Calculated properties

Q: What does r²SCAN + SOC give for holes in Ba8ZrTi7O24 [No. 107]?
A: The thermopower S with 1e+18 carriers/cm³ at 600 K is 716 μV/K, the thermopower S with 1e+19 carriers/cm³ at 600 K is 518 μV/K, the thermopower S with 1e+20 carriers/cm³ at 600 K is 321 μV/K and the thermopower S with 1e+21 carriers/cm³ at 600 K is 130 μV/K.

Task: estimate the HSE06 result for conduction electrons in RbNdSe2 [No. 166].
Answer: thermopower S with 1e+18 carriers/cm³ at 600 K -618 μV/K, thermopower S with 1e+19 carriers/cm³ at 600 K -421 μV/K, thermopower S with 1e+20 carriers/cm³ at 600 K -229 μV/K and thermopower S with 1e+21 carriers/cm³ at 600 K -80 μV/K